With r²SCAN, we obtain for B2 TiRu (spin-orbit: if heavy) a lowest principal value of ρ_e-ph at 300 K from r2SCAN with any correction for spin-orbit interaction of 5.27 μΩ-cm, a maximum-to-minimum directional resistivity ratio from r2SCAN with any spin-orbit coupling correction of 1.00, a phonon-limited resistivity at 77 K from the Ziman formula (r2SCAN, including any spin-orbit correction) of 0.47 μΩ-cm, a phonon-limited TCR at 300 K of 0.398 % per K, a r2SCAN Drude scattering time τ of electrons at 300 K, including any SOC correction of 41.6 fs and a r²SCAN intraband plasma frequency with spin-orbit coupling correction, if any of 4.73 eV.
Calculations on orthorhombic La₃P₂S (space group Immm, orthorhombic) with r²SCAN yield a lowest principal value of ρ_e-ph at 300 K from r2SCAN with any correction for spin-orbit interaction of 19.15 μΩ-cm.
Calculations on Ti8C3N4 (space group I4/mmm) (spin-orbit: if heavy) with r²SCAN yield a lowest principal value of ρ_e-ph at 300 K from r2SCAN with any correction for spin-orbit interaction of 22.79 μΩ-cm, a maximum-to-minimum directional resistivity ratio from r2SCAN with any spin-orbit coupling correction of 1.02, a resistivity due to phonon scattering at 77 K, calculated with Ziman's formula of 1.13 μΩ-cm, a r2SCAN phonon-limited temperature coefficient of resistivity α at 300 K with any correction for spin-orbit coupling of 0.492 % per K, a r2SCAN Drude scattering time τ of electrons at 300 K, including any SOC correction of 16.8 fs and a r²SCAN intraband plasma frequency with spin-orbit coupling correction, if any of 3.56 eV.
With r²SCAN, we obtain for tetragonal Zr₂Si (space group I4/mcm, tetragonal) a lowest principal value of ρ_e-ph at 300 K from r2SCAN with any correction for spin-orbit interaction of 12.04 μΩ-cm.
Calculations on orthorhombic Mo₂C with r²SCAN yield a lowest principal value of ρ_e-ph at 300 K from r2SCAN with any correction for spin-orbit interaction of 30.52 μΩ-cm.
With r²SCAN, we obtain for tetragonal YZr₂N₃ (space group I4/mmm, tetragonal) a lowest principal value of ρ_e-ph at 300 K from r2SCAN with any correction for spin-orbit interaction of 21.05 μΩ-cm.
With r²SCAN, we obtain for monoclinic La₃Cu₂Ge₄ (space group C2/m, monoclinic) a lowest principal value of ρ_e-ph at 300 K from r2SCAN with any correction for spin-orbit interaction of 47.57 μΩ-cm.
Calculations on orthorhombic NbMoB (space group Cmcm, orthorhombic) with r²SCAN yield a lowest principal value of ρ_e-ph at 300 K from r2SCAN with any correction for spin-orbit interaction of 14.59 μΩ-cm.
With r²SCAN, we obtain for tetragonal Mo₃B₂ (space group P4/mbm, tetragonal) a lowest principal value of ρ_e-ph at 300 K from r2SCAN with any correction for spin-orbit interaction of 19.27 μΩ-cm.
Calculations on cubic Ti₇NbN₈ (space group Fm3̄m, cubic) with r²SCAN yield a lowest principal value of ρ_e-ph at 300 K from r2SCAN with any correction for spin-orbit interaction of 25.85 μΩ-cm.
Calculations on hexagonal TiVGaC (space group P6₃mc, hexagonal) (spin-orbit: if heavy) with r²SCAN yield a lowest principal value of ρ_e-ph at 300 K from r2SCAN with any correction for spin-orbit interaction of 24.17 μΩ-cm, a maximum-to-minimum directional resistivity ratio from r2SCAN with any spin-orbit coupling correction of 1.05, a resistivity due to phonon scattering at 77 K, calculated with Ziman's formula of 2.32 μΩ-cm, a r2SCAN phonon-limited temperature coefficient of resistivity α at 300 K with any correction for spin-orbit coupling of 0.425 % per K, a r2SCAN Drude scattering time τ of electrons at 300 K, including any SOC correction of 20.3 fs and a r²SCAN intraband plasma frequency with spin-orbit coupling correction, if any of 3.10 eV.
With r²SCAN, we obtain for tetragonal Pd₅Ag₄ (space group I4/mmm, tetragonal) a lowest principal value of ρ_e-ph at 300 K from r2SCAN with any correction for spin-orbit interaction of 3.22 μΩ-cm.
Calculations on orthorhombic ScMoB₄ (space group Immm, orthorhombic) with r²SCAN yield a lowest principal value of ρ_e-ph at 300 K from r2SCAN with any correction for spin-orbit interaction of 12.56 μΩ-cm.
With r²SCAN, we obtain for orthorhombic Ni₂ZrGe (space group Pnma, orthorhombic) (spin-orbit: if heavy) a lowest principal value of ρ_e-ph at 300 K from r2SCAN with any correction for spin-orbit interaction of 44.21 μΩ-cm, a maximum-to-minimum directional resistivity ratio from r2SCAN with any spin-orbit coupling correction of 1.90, a phonon-limited resistivity at 77 K from the Ziman formula (r2SCAN, including any spin-orbit correction) of 9.64 μΩ-cm, a phonon-limited TCR at 300 K of 0.360 % per K, a r2SCAN Drude scattering time τ of electrons at 300 K, including any SOC correction of 11.3 fs and a r²SCAN intraband plasma frequency with spin-orbit coupling correction, if any of 2.72 eV.
With r²SCAN, we obtain for hexagonal Sr₂Zn₃Al (space group P6̄m2, hexagonal) a lowest principal value of ρ_e-ph at 300 K from r2SCAN with any correction for spin-orbit interaction of 22.96 μΩ-cm.
With r²SCAN, we obtain for DyGa3 (space group Pm-3m) a lowest principal value of ρ_e-ph at 300 K from r2SCAN with any correction for spin-orbit interaction of 15.64 μΩ-cm.
Calculations on tetragonal Pd₄S (space group P4̄2₁c, tetragonal) with r²SCAN yield a lowest principal value of ρ_e-ph at 300 K from r2SCAN with any correction for spin-orbit interaction of 50.17 μΩ-cm.
With r²SCAN, we obtain for tetragonal CoGa₃ (space group P4₂/mnm, tetragonal) a lowest principal value of ρ_e-ph at 300 K from r2SCAN with any correction for spin-orbit interaction of 69.18 μΩ-cm.
With r²SCAN, we obtain for orthorhombic Ca₂Pd₂Ge (space group Fdd2, orthorhombic) a lowest principal value of ρ_e-ph at 300 K from r2SCAN with any correction for spin-orbit interaction of 49.68 μΩ-cm.
With r²SCAN, we obtain for 4H-Ag (space group P63/mmc) a lowest principal value of ρ_e-ph at 300 K from r2SCAN with any correction for spin-orbit interaction of 1.92 μΩ-cm.
Calculations on tetragonal Y₃Co₂B₂N₃ (space group I4/mmm, tetragonal) with r²SCAN yield a lowest principal value of ρ_e-ph at 300 K from r2SCAN with any correction for spin-orbit interaction of 19.57 μΩ-cm.
With r²SCAN, we obtain for orthorhombic CaLaCu₄ (space group Imm2, orthorhombic) (spin-orbit: if heavy) a lowest principal value of ρ_e-ph at 300 K from r2SCAN with any correction for spin-orbit interaction of 23.74 μΩ-cm, a maximum-to-minimum directional resistivity ratio from r2SCAN with any spin-orbit coupling correction of 1.98, a phonon-limited resistivity at 77 K from the Ziman formula (r2SCAN, including any spin-orbit correction) of 6.78 μΩ-cm, a r2SCAN phonon-limited temperature coefficient of resistivity α at 300 K with any correction for spin-orbit coupling of 0.346 % per K, a r2SCAN Drude scattering time τ of electrons at 300 K, including any SOC correction of 9.3 fs and a r²SCAN intraband plasma frequency with spin-orbit coupling correction, if any of 3.96 eV.
With r²SCAN, we obtain for cubic Ti₃ON₃ (space group I4̄3m, cubic) a lowest principal value of ρ_e-ph at 300 K from r2SCAN with any correction for spin-orbit interaction of 140.20 μΩ-cm.
With r²SCAN, we obtain for β-Nb₂C a lowest principal value of ρ_e-ph at 300 K from r2SCAN with any correction for spin-orbit interaction of 30.50 μΩ-cm.